Simulation summary

| compound | space group | system | functional | density of states N(E) averaged over approximately E_F ± 0.4 eV [states/eV per atom] | electron spin polarization in an energy window around E_F [%] | total spin moment m_s of the cell [μ_B] | largest on-site spin moment [μ_B] |
|---|---|---|---|---|---|---|---|
| TiRhCoIn | I-4m2, tetragonal | Mn_Co defect, 1 in 8 | PBEsol | 0.588 | 1.21 | 0.859 | 0.987 |